First-principles data

Ga$_2$RhMg$_3$ in #71 by r2SCAN -> bulk modulus B 74 GPa
La8PdCu2 in C2/m by r2SCAN -> ΔH$_f$ -0.20 eV per atom
KRbSiTeS$_2$ in #12 by r²SCAN+rVV10 -> calculated minimum direct band gap with spin-orbit coupling 2.38 eV
SrEuAg2Te2F2 in P4mm by r2SCAN -> saturation magnetization 0.45 T
Ni$_9$Sr$_2$Ge in #65 by r2SCAN -> atomic volume 14.3 Å³/atom
C$_{17}$H$_{16}$O$_2$ in #4 by r²SCAN+rVV10 -> C 2p PDOS per atom integrated over occupied states 2.9, carbon 2p band centre (filled states only, valence band top at zero) -4.34 eV, H 1s PDOS per atom integrated over occupied states 0.7, hydrogen 1s band centre (filled states only, valence band top at zero) -5.25 eV, O 2p PDOS per atom integrated over occupied states 4.7, oxygen 2p band centre (filled states only, valence band top at zero) -3.46 eV
SnIn$_2$Pd$_3$Y$_3$ in #38 by r2SCAN (remark: metallic, and in good metals electrons carry most of the heat) -> K/G 2.52, speed of longitudinal sound waves 4.34 km/s, speed of sound (transverse waves) 2.21 km/s, Debye velocity 2.48 km/s, Debye temperature 264 K, minimum lattice thermal conductivity 0.63 W/(m K)
RuCoMn$_4$ in #65 by r2SCAN -> volume-normalised absorption cross-section of a small spherical particle in water over 400–700 nm 9.7 μm²/μm³, volume-normalised absorption cross-section of a small spherical particle in water over 700–1350 nm 3.5 μm²/μm³
PtPd$_3$Mo$_2$ in #25 by r2SCAN -> resistivity–mean free path product along the worst axis 16.4 ×10⁻¹⁶ Ω m²
VCuF$_6$ in #2 by r2SCAN -> C$_{11}$ 65.5 GPa, C$_{12}$ -1.0 GPa, C$_{13}$ 33.4 GPa, C$_{22}$ 42.4 GPa, C$_{23}$ 22.5 GPa, C$_{33}$ 95.1 GPa
V4Mo2O13 in P1 by HSE06 -> calculated band gap 1.31 eV
Zn$_2$Cu$_5$Rh in #55 by r2SCAN -> average volume of rhodium atoms by Bader partitioning 16.1 Å^3, average volume of copper atoms by Bader partitioning 11.8 Å^3, average volume of zinc atoms by Bader partitioning 11.3 Å^3
DyBi in Fm-3m by r²SCAN+rVV10 (remark: metallic, and in good metals electrons carry most of the heat) -> electronic thermal conductivity at room temperature from the Wiedemann–Franz law (r2SCAN) 30 W/(m K), K/G 1.61, speed of longitudinal sound waves 3.37 km/s, speed of sound (transverse waves) 1.97 km/s, Debye velocity 2.18 km/s, Debye temperature 207 K, minimum lattice thermal conductivity 0.41 W/(m K)
PtCo$_2$W in #119 by r2SCAN -> Bader partial charge averaged over W sites 0.93 e, Bader partial charge averaged over Co sites 0.08 e, Bader partial charge averaged over Pt sites -1.09 e
Rh$_3$OsPa$_4$ in #25 by r2SCAN -> Pa 6d PDOS per atom integrated over occupied states 3.0, Pa 6d-band center vs. E$_F$ (occupied states) -2.95 eV, Pa 5f PDOS per atom integrated over occupied states 1.6, Pa 5f-band center vs. E$_F$ (occupied states) -1.76 eV, Os 5d PDOS per atom integrated over occupied states 6.8, Os 5d-band center vs. E$_F$ (occupied states) -2.83 eV
Pd$_2$BiLiO$_4$ in #129 by r²SCAN + SOC -> valence-band spin-splitting energy 0.00 meV, spin-splitting parameter α of the valence band 0.00 eV Å, conduction-band spin splitting 0.00 meV, spin-splitting strength α in the conduction band 0.00 eV Å
BiHP$_4$O$_{12}$ in #2 by r2SCAN -> Bi 6s PDOS per atom integrated over occupied states 1.9, bismuth 6s band centre (filled states only, valence band top at zero) -7.11 eV, Bi 6p PDOS per atom integrated over occupied states 1.1, bismuth 6p band centre (filled states only, valence band top at zero) -4.70 eV, H 1s PDOS per atom integrated over occupied states 0.4, hydrogen 1s band centre (filled states only, valence band top at zero) -7.84 eV
Cu$_4$CaSr$_3$O$_8$ in #47 by r2SCAN -> bulk modulus B 127 GPa
Ca3Co2Cu2As4 in P-3m1 by r2SCAN -> Co 3d PDOS per atom integrated over occupied states 7.8, Co 3d-band center vs. E$_F$ (occupied states) -2.28 eV, Cu 3d PDOS per atom integrated over occupied states 9.8, Cu 3d-band center vs. E$_F$ (occupied states) -3.20 eV, As 4s PDOS per atom integrated over occupied states 1.7, As 4s-band center vs. E$_F$ (occupied states) -11.28 eV
CaBi2SnO8 in Cmmm by r2SCAN -> atomic volume 13.6 Å³/atom
Sn$_2$Pt$_4$Ba in #140 by r2SCAN -> 5d-projected local density of states at the Fermi level per eV per barium atom 0.35, 5d-projected local density of states at the Fermi level per eV per platinum atom 0.31, 5s-projected local density of states at the Fermi level per eV per tin atom 0.082, 5p-projected local density of states at the Fermi level per eV per tin atom 0.41
Pb2US4 in Pbam by r²SCAN+rVV10 -> m$_e$* (DOS) 2.6 m_0, N$_c$ at room temperature 1.1e+20 cm^-3, CB1–CB2 separation within the CBM spin channel 0.00 eV, separation between E$_c$↑ and E$_c$↓ 0.32 eV, effective hole mass 7.1 m_0, m*$_{DOS}$,h 6.6 m_0
Li4Mn3Fe3Sb2O16 in P1 by HSE06 -> calculated band gap 2.42 eV
Sn$_3$CaBa$_3$ in #63 by r2SCAN -> R(450 nm) 44 %, R(550 nm) 48 %, R(633 nm) 48 %, R(650 nm) 47 %
LaYSe2 in R3m by r²SCAN+rVV10 -> resistivity–mean free path product along the worst axis 68.1 ×10⁻¹⁶ Ω m²
C11H17NO3 in P1 by r²SCAN+rVV10 shifted to the HSE06 gap -> long-wavelength limit of the optical refractive index n$_∞$ 1.61, high-frequency relative permittivity 2.58, real part of the complex refractive index at 589 nm 1.62, double refraction at long wavelengths 0.104, birefringence Δn at 589 nm 0.114, Abbe number V$_d$ 52
Zn5Ga2 in I4/mmm by r2SCAN -> volume-normalised absorption cross-section of a small spherical particle in water over 400–700 nm 4.0 μm²/μm³, volume-normalised absorption cross-section of a small spherical particle in water over 700–1350 nm 0.80 μm²/μm³
Sn$_3$Ir$_2$CoSc$_3$ in #189 by r2SCAN -> C$_{11}$ 251 GPa, C$_{12}$ 105 GPa, C$_{13}$ 93.8 GPa, C$_{33}$ 174 GPa, C$_{44}$ 86.9 GPa
Li3Ag2Ge3 in Pn-3m by r2SCAN -> ħω_p (intraband, unscreened) 4.47 eV, energy of the lowest plasmon mode 13.56 eV, localised surface plasmon Q factor (−ε$_1$/ε$_2$) for 633 nm light 1.1, solar absorptance of an opaque sample 26 %, VLT (10 nm film) 22 %, average interband ε₂ between 800 and 2500 nm 51
Pt$_2$RbSe$_3$ in #166 by r²SCAN+rVV10 -> electron effective mass m* 0.39 m_0
Pd$_6$WTa in #25 by r2SCAN -> density of electronic states at ε$_F$ 0.54 per eV per atom
SbPF$_6$ in #6 by r²SCAN+rVV10 -> average volume of antimony atoms by Bader partitioning 19.4 Å^3, average volume of phosphorus atoms by Bader partitioning 13.6 Å^3, average volume of fluorine atoms by Bader partitioning 15.8 Å^3